Calculated properties

Within hybrid DFT (HSE06), the (100) surface plane of Mg₂Cd₃S₃Se₂ [Imm2] (6.2 Å film) is found to have an ionization energy of 6.17 eV.
A two-dimensional (2D) nanosheet of ScInS₃ [P2₁/m] (1 layer) was studied in DFT (LDA), where its ionization energy equals 6.46 eV.
Within rVV10, a two-dimensional (2D) nanosheet of PoBiBr [P3m1] (2 layers) (remark: doubtful) is found to have an ionization energy of 4.49 eV.
Within MGGAC, the (112̄0) surface plane of InGaAlAs₃ [P3m1] (10.3 Å film) is found to have an ionization energy of 5.72 eV.
The (110) surface plane of BaMgH₄ [Cmcm] (3.9 Å film) was studied in DFT (r2SCAN), where its ionization energy equals 4.80 eV.
The (100) surface of SrTeO4 [Pbcn] (8.4 Å film) was studied in DFT (PBEsol), where its ionization energy equals 6.53 eV.
The (112̄0) surface plane of In₄AlN₂As₃ [R3m] (3.9 Å film) was studied in HSE12 (remark: doubtful: this k-mesh is coarse for a metal), where its ionization energy equals 5.92 eV.
Within MS-B86bl, a sheet of ZrSnPtS6 [Cm] (1 layer) is found to have an ionization energy of 6.39 eV.
The (010) surface plane of InAl₄PAs₄ [Cm] (4.0 Å film) was studied in DFT (r2SCAN), where its ionization energy equals 5.88 eV.
The (100) surface plane of K₂PdS₂ [Pbam] (10.2 Å film) was studied in EV93, where its ionization energy equals 3.29 eV.
The (110) surface of PbCO2Cl [C2/m] (12.4 Å film) was studied in DFT (r2SCAN), where its ionization energy equals 6.77 eV.
Within DFT (PBEsol), the neutral silicon vacancy (V_Si) (site 2 of 2) in a sheet of silicon diarsenide (48-atom cell) is found to have an ionization energy of 5.14 eV.